{"formula": "TiZr4InN4", "sg": "Cm, No. 8", "xc": "r²SCAN", "mean distance from the Ti site to its 4 nearest neighbours [Å]": 2.149}
{"formula": "TiCu2S3", "sg": "Cc, No. 9", "xc": "GGA-PBEsol", "mean distance from the Ti site to its 4 nearest neighbours [Å]": 2.290}
{"formula": "Ti2Ge2Te7", "sg": "C2/m, No. 12", "xc": "GGA-PBEsol", "mean distance from the Ti site to its 4 nearest neighbours [Å]": 2.723}
{"formula": "TiSi4C4Sn", "sg": "Cm, No. 8", "xc": "r²SCAN", "mean distance from the Ti site to its 4 nearest neighbours [Å]": 2.476}